Computed values

gaseous VO2F, name: fluorodioxovanadium | ωB97M-V//ωB97X-D3(BJ) (remark: not checked against measurements) | adiabatic electron affinity 2.96 eV
gaseous SiF3(OMe), name: trifluoro(methoxy)silane | B2GP-PLYP-D3(BJ)//ωB97X-D3(BJ) (remark: not checked against measurements; the ion is at best metastable) | adiabatic electron affinity -0.82 eV | anion vertical electron detachment energy (VEDE) 1.68 eV
gaseous InH3(NHMe2), name: (dimethylamine)trihydridoindium | B2GP-PLYP-D3(BJ)//ωB97X-D3(BJ) (remark: not checked against measurements; the ion is at best metastable; a dipole-bound anion wouldn't show in this basis) | adiabatic electron affinity (anion is a weakly bound complex of fragments) -0.19 eV
gaseous Ru(O2CH)2, name: bis(formato)ruthenium | B2GP-PLYP-D3(BJ)//ωB97X-D3(BJ) (remark: not checked against measurements; a ground state's spin is unsure) | adiabatic electron affinity 1.47 eV | anion vertical electron detachment energy (VEDE) 1.56 eV
gaseous TiClI, name: chloroiodotitanium | PBE0-D3(BJ)//ωB97X-D3(BJ) (remark: not checked against measurements; a ground state's spin is unsure) | adiabatic electron affinity 1.53 eV
gaseous SiMe2(CH2tBu), name: dimethyl(neopentyl)silicon | ωB97M-V//ωB97X-D3(BJ) (remark: not checked against measurements) | adiabatic electron affinity 1.06 eV
gaseous SnH3(NHtBu), name: (tert-butylamido)trihydridotin | ωB97M-V//ωB97X-D3(BJ) (remark: not checked against measurements; the ion is at best metastable) | adiabatic electron affinity -0.30 eV | anion vertical electron detachment energy (VEDE) 1.18 eV
gaseous Ru(NH2), name: amidoruthenium | r²SCAN-D4//ωB97X-D3(BJ) (remark: not checked against measurements; a ground state's spin is unsure) | adiabatic electron affinity 0.83 eV | anion vertical electron detachment energy (VEDE) 0.85 eV